Simulation summary

Crystal  Case  Method  Remark  Vibrational frequency in the harmonic approximation [cm^-1]
α-cristobalite SiO2(101) with 4.9 single silanols per nm²  band of the bend of OH bonded to Hf (one mode per cell) at the reacting site after the step O-Hf(OMe)3* + H2O → O-Hf(OH)(OMe)2* + MeOH (earlier: Hf(OMe)4 monomer binds at O-H and loses OMe as MeOH), 1.6 nm² cell  DFT-PBEsol  such values missed their lab check in r2SCAN+rVV10; the product may have lower forms; less sure, as it couples to atoms that were held  741